First-principles data

With r2SCAN meta-GGA, we obtain for an O atom (of a hydroxyl; neighbours In at 2.17 Å (which has 6 O), In at 2.20 Å (6 O), In at 2.44 Å (6 O); H at 1.020 Å; 1.02 Å from the defect) at interstitial H (charge +1; as a hydroxyl; nearest metals In at 2.5 Å, In at 2.6 Å, In at 2.8 Å, Ga at 2.8 Å and In at 3.1 Å) in amorphous In-Ga oxide (In:Ga = 2:1) (remark: not checked against measurements; a learned potential made the glass; without the cell's charged background, about 0.2 eV higher per unit of positive charge; with the core hole its sign may differ) an O 1s binding energy shift in the initial-state approximation, relative to the O mean in the pristine film of 0.69 eV and a change in the atom's initial-state O 1s binding energy on introducing the defect of 1.32 eV.